Computed values

compound; symmetry; system; theory; remark; density of states N(E) averaged over approximately EF ± 0.2 eV [states/eV per atom]
ordered ZnSe0.2Te0.8; #166; -; optB86b-vdW; doubtful; 0.405
C54 TiSi2; Fddd; +1.2% uniaxial strain along [001]; HSE06; -; 0.301
LaTiSi3; #194; -; HSE06; doubtful; 0.209
CuAl7; #225; keeping the AgAl7 lattice; r2SCAN; doubtful; 0.300